Simulation summary

When the (110) surface of Sr-Ca-Sn compound SrCaSn (space group F-43m, No. 216) (13.6 Å film) is calculated with WC, the E_vac − E_CBM is 2.95 eV.
We ran PBEsol on the (110) surface of TlCuHfS3 (thallium copper hafnium sulfide) (space group Cmcm, No. 63) (10.6 Å film) and found that its E_vac − E_CBM is 4.04 eV.
We ran HISS on the (10-10) surface of Ca2SnTe3 (calcium tin telluride) (space group P-3m1, No. 164) (11.6 Å film) and found that its E_vac − E_CBM is 2.73 eV.
When the (110) surface of InGaNAs (space group Pmc21) (6.6 Å film) is calculated with r²SCAN+D4, the E_vac − E_CBM is 4.14 eV.